## freestanding Hf0.5Zr0.5O2 membrane with (101) faces and 5 cation layers, derived from the tetragonal P42/nmc polymorph, indexed on a 3.6 × 3.6 × 5.2 Å cell, Hf and Zr in alternate planes, with 4 × (O replaced by NH) on each face per 45 Å² cell
one-shot HSE06 on r²SCAN+rVV10 orbitals and geometries results
remark: not checked against measurements; the bare film is only metastable
substitution energy relative to the clean slab, per O replaced by NH, with NH3 as reactant and H2O as by-product (negative if exothermic): 0.970 eV

## (110) slab in vacuum with 10 cation layers cleaved from bulk rock-salt GaN (space group Fm-3m), 2×2 cell, with 3 H2O taken up on each face per 50 Å² cell
LDA on r²SCAN+rVV10 geometries results
remark: the same calculation in r2SCAN+rVV10 missed its lab check; the film's outer layers changed phase; the bare film is only metastable
total-energy change on adsorption per H2O added to the pristine slab (negative if stabilizing): -3.885 eV

## freestanding (100)-oriented cubic Fm-3m ZrO2 thin film with a thickness of 6 cation layers, with 2 H2O taken up on each face per 26 Å² cell
r²SCAN+rVV10 results
remark: this method missed its lab check; the film left that phase as it relaxed, and what it became depends on the search; the bare film was held to its symmetry
total-energy change on adsorption per H2O added to the pristine slab (negative if stabilizing): -2.510 eV

## unsupported (100) nanosheet comprising 6 cationic layers of antipolar Pbca-HfO2, indexed on a 10.0 × 5.2 × 5.0 Å cell, with 2 × (O added as a peroxide) on each face per 26 Å² cell
r²SCAN+rVV10 results
remark: not checked against measurements; the bare film is only metastable
ΔE per O added as peroxide (from bare film + O2, ΔE < 0 favourable): 0.042 eV
Δ(E_vac − E_VBM) relative to the bare film (bulk VBM, mean of the two faces): 1.07 eV

## substrate-free film of 6 cation layers cut parallel to (0001) from a wurtzite-type AlN crystal (P63mc), 2×2 cell, with 2 × (Cl⁻ added on the positive face and H⁺ added on the negative face) per 33 Å² cell
PBEsol on r²SCAN+rVV10 geometries results
remark: not checked against measurements; includes the effect of the field from its faces' net charge; the bare film is only metastable
energy of reaction of the pristine film with HCl, per charge pair formed on its faces (negative if exothermic): -5.646 eV

## substrate-free film of 6 cation layers cut parallel to (0001) from a wurtzite-type ZnO crystal (P63mc), 2×2 cell, with 1 × (OH⁻ added on the positive face and H⁺ added on the negative face) per 36 Å² cell
LDA on r²SCAN+rVV10 geometries results
remark: not checked against measurements; unsure, as the film's gap is nearly or fully closed in r2SCAN+rVV10; includes the effect of the field from its faces' net charge; the bare film is only metastable
energy of reaction of the pristine film with H2O, per charge pair formed on its faces (negative if exothermic): -3.202 eV

## free-standing (10-10) film of hexagonal La2O3, space group P-3m1, 4 cation layers thick, indexed on a 3.9 × 3.9 × 6.1 Å cell, 2×1 cell, with 2 H2O taken up on each face per 48 Å² cell
HSE06 on r²SCAN+rVV10 geometries results
remark: the same calculation in r2SCAN+rVV10 missed its lab check; the bare film is only metastable
total-energy change on adsorption per H2O added to the pristine slab (negative if stabilizing): -2.079 eV